Calculations on adsorbed atomic Br on the (0001) surface of Ru in P63/mmc (unreconstructed, with the A step (close-packed, with a square microfacet), on the vicinal (01-19) surface with terraces 10.5 Å wide on average, between A and B steps in turn, one Br per 8.1 Å of step, with Br at the step, bonded to 2 Ru of the step's edge) with PBEsol (remark: converged only to about 0.04 eV) yield a work function change relative to the clean surface of 0.03 eV.

Calculations on Sc-P co-doped Pbcn HfO2 (9.38 cat.% Sc, 9.38 cat.% P) (relaxed lattice parameters and positions (zero stress), one Hf26Sc3P3O64 SQS, no configurational averaging) with r²SCAN (remark: not checked against measurements) yield a minimum pseudocubic lattice parameter of 4.842 angstrom, an intermediate axis length of the pseudocubic unit cell of 5.123 angstrom and a largest pseudocubic lattice parameter of 5.625 angstrom.

With r²SCAN with a full core hole, we obtain for an O atom (neighbours Ga at 1.83 Å (which has 4 O), Ga at 1.87 Å (4 O), Ga at 1.91 Å (5 O); 3.2 Å from the defect) at an O vacancy (charge +2; the missing O was bonded to 3 Ga; nearest metals Ga at 1.8 Å, Ga at 2.1 Å, Ga at 2.4 Å, Ga at 2.8 Å and Ga at 3.3 Å) in amorphous form of Ga2O3 (remark: such values missed their lab check; a learned potential made the glass; the structure isn't a minimum in HSE06; includes a lasting rearrangement of the glass) an O K-edge onset energy relative to that of the same atom in the defect-free cell of 0.96 eV and an O K-edge XANES centroid shift (same atom, with defect minus without) of 0.46 eV.

Calculations on substitutional Mn on Si sites at the (131) twin boundary in C54 TiSi2 (1.37 solute atoms per nm², with a the shortest axis and c the longest) with r²SCAN (remark: not checked against measurements) yield a segregation energy relative to the equivalent site in bulk TiSi2 (negative if bound), most stable site of -0.79 eV.

With HSE06, we obtain for the Li–Li complex (Li_Mg–Li_Mg) in rocksalt MgO (ground-state configuration in each charge state) (remark: the supercell may bias an open shell's anisotropy; not checked against measurements) a hydrostatic strain-induced shift in formation energy for charge state q = 0 at ΔV/V = -1.5% of 14 meV, a hydrostatic strain-induced shift in formation energy for charge state q = 0 at ΔV/V = +1.5% of -22 meV, a ΔEf at -2% biaxial strain in the (001) plane, lowest-energy defect orientation, q = 0 of -33 meV, a ΔEf at +2% biaxial strain in the (001) plane, lowest-energy defect orientation, q = 0 of -112 meV, a ΔE_form (-1% strain, uniaxial stress ∥ [110], q = 0, most stable orientation) of -38 meV and a ΔE_form (+1% strain, uniaxial stress ∥ [110], q = 0, most stable orientation) of -77 meV.

With LDA on r²SCAN+rVV10 geometries, we obtain for a shorted capacitor of polar (Pca21) Hf0.5Zr0.5O2 (001) between Ti-ended TiN(111) electrodes (8 cation planes thick, ordered alloy, rock-salt TiN strained to fit the film, abrupt single-domain model, polarization counted from cubic fluorite, with 1 O removed for each outermost cation at its top interface, polarized away from the top interface) (remark: not checked against measurements; the film became distorted at an interface; the reference film became distorted at an interface) a top-interface n-type SBH change from its stoichiometric value of 0.15 eV.

Calculations on the reaction Nb-O + H2 → Nb-H + H-O of one molecule with one Nb-O bond in amorphous Nb2O5 network (at one Nb–O–Nb bridge of 99° chosen for a low-energy transition state and product, scissile bond 1.88 Å, 5 O around the attacked Nb, 2 Nb around the leaving O) with rev-vdW-DF2 on r²SCAN+rVV10 geometries (remark: barely checked against measurements; a learned potential made the glass; probably about 0.2 eV too low, to judge by coupled cluster on molecules; the search is unsure in glasses with a metal; reducing the cations instead may be far more favourable; the attacked bond doesn't fully break) yield a relative TS energy ΔETS (w.r.t. the gas-phase reactant and guest-free glass) of 1.06 eV and a reaction barrier measured from the molecule's most stable state beside the bond of 0.48 eV.

Calculations on Ca on Al's site next to N on O's site in α-Al2O3 in R-3c (charge +1, spin 1/2, about C1 symmetry, nucleus: Al with 4 O at 1.75 to 2.13 Å and 1 N at 1.88 Å, 1.88 Å from the atom with the most spin) with DD-PBE0 on HSE06 geometries (remark: this charge is never the stable one) yield a ²⁷Al CQ of 8.87 MHz and a N↑ − N↓ in the atom's Voronoi cell of -0.003 electrons.

Calculations on gaseous AlH3(CO) (name: carbonyltrihydridoaluminium) with binary-encounter-Bethe (BEB) theory on G0W0 levels//ωB97X-D3(BJ) (remark: this method missed its lab check) yield a peak total electron-impact ionisation cross-section of 7.24 Å².

Calculations on N adatom on clean Ni(100) (areal density of adsorbates: 1.04 nm⁻²) with r²SCAN+rVV10 yield a shortest N-Ni bond length between adsorbate and surface of 1.82 angstrom.

Calculations on a SiH3SiH2 adsorbate on Si-terminated CoSi2(111) bearing 9.0 Cl atoms nm⁻² (periodic surface cell of 1.12 square nanometres) with r²SCAN+rVV10//rev-vdW-DF2 (remark: the same calculation in rev-vdW-DF2 missed its lab check on clean surfaces; the layer rearranges into a higher form than its reference, and a lower one may exist; an adsorbed state may be short-lived; may include a further rebuilding of the surface) yield a ΔEf [SiH4(g)/H2(g) reference] of 0.32 eV.

With LAK, we obtain for CaNiIn4 in Cmcm (remark: not checked against measurements) an a-axis ρ₀λ figure of merit in the constant-mean-free-path approximation of 12.2 ×10⁻¹⁶ Ω m², a b-axis ρ₀λ figure of merit in the constant-mean-free-path approximation of 23.8 ×10⁻¹⁶ Ω m², a ρ₀λ product along c (constant mean free path approximation) of 16.8 ×10⁻¹⁶ Ω m² and a ρλ averaged over directions at constant λ of 16.3 ×10⁻¹⁶ Ω m².

Calculations on an In atom (neighbours O at 2.10, 2.13, 2.13 and 2.16 Å; H at 1.89 Å; nearest metal In at 3.25 Å; 1.89 Å from the defect) at an O vacancy holding one H (charge -1; as H on metal; the missing O was bonded to 3 In; nearest metals In at 1.8 Å, In at 2.3 Å, In at 2.5 Å, Zn at 2.9 Å and Ga at 3.0 Å) in non-crystalline In–Ga–Zn oxide with [In]:[Ga]:[Zn] = 2:3:1 with r²SCAN ΔSCF (remark: not checked against measurements; a learned potential made the glass; metals trap two of the electrons, and in HSE06 such forms are almost never as stable as charge +1; without the cell's charged background, about 0.2 eV higher per unit of positive charge) yield an In 3d binding energy relative to the average for indium in the defect-free film of 0.28 eV.

Calculations on the breaking of the Si–C bond in SiF3-CH2CH2SiH3 (model cluster for SiC or SiCO) by aqueous HF (3 added explicit waters, c(etchant) = 1 mol/L, along the associative path) with ωB97M-V/SMD//B3LYP-D4 (remark: this method missed its lab check) yield an electronic energy change on forming the reactant complex from the isolated reactants of -20.2 kJ mol⁻¹, an electronic energy ΔE of transition state 1 (2 hydrogen transfers and Si–F bond formation) referenced to the free reactants of -13.4 kJ mol⁻¹, an electronic energy change on forming the intermediate adduct from the isolated reactants of -36.9 kJ mol⁻¹, an electronic energy of the second transition state relative to the separated reactants (Si-O forms, Si-C breaks and 2 H transfers) of 86.2 kJ/mol and an electronic energy ΔE of the product complex referenced to the free reactants of -131.6 kJ mol⁻¹.

With ωB97M-V/SMD//B3LYP-D4 with no outer waters, we obtain for aqueous [V(C2O4)(H2O)4]⁺ (octahedral, triplet, ligand bound by 2 carboxyl O; ligand, in any protonation state: oxalate) a Wiberg bond order, V–carboxyl O (minimum) of 0.50, a maximum bond order (Wiberg) between V and a coordinated carboxyl O of 0.51, a smallest V–O(water) Wiberg bond index (WBI) of 0.33 and a largest V–water Wiberg bond order of 0.36.

With PBE0-D3(BJ)/SMD//B3LYP-D4, we obtain for oxidation of the Si-H bond of Si(OSiH3)2(SiH3)-H by H2O2 in aqueous HCl-containing solution, Si(OSiH3)2(SiH3)-H modelling native SiOx on Si (extra explicit H2O: 3, etchant: 1 M and preassociated, oxidation: single-step) (remark: this method missed its lab check; the change with temperature is unreliable; another saddle is lower in this method) a log10(k_Eyring/s⁻¹) per bond at 80 °C with 1 mol/L pre-associated etchant of -5.9.

Calculations on the reaction N-H* + AlHMe2 → N-AlMe2* + H2 (first ligand exchange) on β-Si3N4(0001) surface with 6.0 NH2/nm² and 6.0 NH/nm² (computational cell spanning 1.50 nm^2) with rev-vdW-DF2//r²SCAN+rVV10 (remark: r2SCAN+rVV10 missed its lab check on barriers) yield a barrier height ΔE‡ referenced to the adsorbed reactant state of 1.12 eV, a TS energy relative to isolated reactants of -0.37 eV and a ΔE‡_rev (adsorbed products → TS) of 0.79 eV.

Calculations on interstitial H (charge -1; with two electrons trapped on metals) in non-crystalline Ga-Zn oxide of metal composition Ga:Zn = 1:2 with r²SCAN (remark: not checked against measurements; a learned potential made the glass; with the core hole its sign may differ; some sites may ionize in a larger cell; some sites aren't minima in HSE06; most sites include a lasting rearrangement of the glass; most sites are probably less stable than at charge +1) yield a scatter (1σ) of the initial-state O 1s binding-energy shift among 32 sites, each averaged over the non-hydroxyl O within 4 Å of the defect, relative to the same atoms without it of 0.13 eV.

With ωB97M-V/SMD//B3LYP-D4, we obtain for the oxidative attack of H2O2 on the Si–Si bond of Si(SiH3)F2–SiH3 (a cluster representing silicon) in water (explicit solvation by 4 extra waters, 1 molar etchant, oxidation in more than one elementary step) (remark: this method missed its lab check) an electronic energy change on forming the reactant complex from the isolated reactants of -29.5 kJ mol⁻¹, an Eel(TS1) − Eel(separated reactants) for Si–O bond formation with H transfer of -17.0 kJ mol⁻¹, an electronic energy change on forming the intermediate adduct from the isolated reactants of -23.4 kJ mol⁻¹, a second-TS electronic energy referenced to the separated reactants, Si-O forms, Si-Si breaks, O-O breaks and H transfer of 6.5 kJ mol⁻¹ and an electronic energy ΔE of the product complex referenced to the free reactants of -587.3 kJ mol⁻¹.

With HSE06, we obtain for Be on In's site next to Mg on In's site in zinc-blende InP in F-43m (in its lowest form at each charge) (remark: the pair may not be bound) a min eig(Pij), elastic dipole tensor, q = -2, EF − E_VBM = 0 (positive for expansion) of -12.1 eV, an intermediate principal double-force moment of the defect (elastic dipole, positive = expansive), charge -2, Fermi level at the top of the valence band of -11.8 eV and a largest principal elastic dipole component, q = -2, Fermi level referenced to and set at the VBM (positive sign for lattice dilation) of -11.4 eV.

With rev-vdW-DF2, we obtain for the reaction Al(N(CH3)2)3* → Al(N(CH3)2)2* + N(CH3)2* on Al/Sc-terminated Al3Sc(111) precovered with 2.0 (MeCp) per nm² (periodic surface cell of 2.03 square nanometres) (remark: this method missed its lab check on clean surfaces' barriers; the surface itself rearranges) an ETS − EIS, with the adsorbed reactant as initial state of 0.50 eV, an apparent activation barrier, referenced to the gas-phase reactant of -0.95 eV and a transition-state energy relative to that on the clean surface, both referenced to the gas phase of 0.59 eV.

Calculations on the etch step Br2(g) → Br (held as an anion, near the surface but with no covalent bond to it) + Br (on the site's own Ge and its neighbour Ge), with the surface's Ge-Ge parted (the first reaction of Br2 near the Ge-Ge back bond of (*Ge)(*GeH)2GeBr) on Ge(110) with one H on each top Ge atom (in-plane supercell area: 1.36 nm2) with RPBE//r²SCAN+rVV10 (remark: r2SCAN+rVV10 missed its lab check on barriers; a lower path may exist; another bond may react more easily) yield an intrinsic barrier from the adsorbed state of 0.95 eV, a transition state energy with respect to the separated reactants of 0.92 eV, an Eb,rev of -0.11 eV and an overall barrier (largest rise from any state to a later one) of 1.06 eV.

With rev-vdW-DF2, we obtain for the band of the Hf-Cl stretch of Cl bonded to Hf (3 modes per cell) at the reacting site before the step O-H* + O-HfCl3* → (O)2HfCl2* + HCl (earlier: HfCl4 binds at O-H and loses Cl as HCl) on Si(100)-(2×1) with coadsorbed OH and H (one pair per dimer, all OH along one edge of the dimer row) (slab model with a cell area of 1.2 nm²) (remark: not checked against measurements) a surface-normal component of the infrared intensity per cell of 31 km/mol.

Calculations on the WO(CH3)Cl3 + H → WOCl3 + CH4 reaction with all species adsorbed on W(110) with harmonic transition-state theory on rev-vdW-DF2 (remark: this method missed its lab check on barriers; the barrier may be far too high, as the path may not begin at the reactant's lowest pose) yield a log10 of the site-normalized forward rate constant in s⁻¹ at unit coverages, 200 °C of 0.0, a log10 of the site-normalized forward rate constant in s⁻¹ at unit coverages, 300 °C of 2.4, a log10 of the site-normalized forward rate constant in s⁻¹ at unit coverages, 400 °C of 4.1 and a log₁₀(k_−1/s⁻¹), reverse step, per site with θ = 1 for each reacting adsorbate, T = 300 °C of -2.6.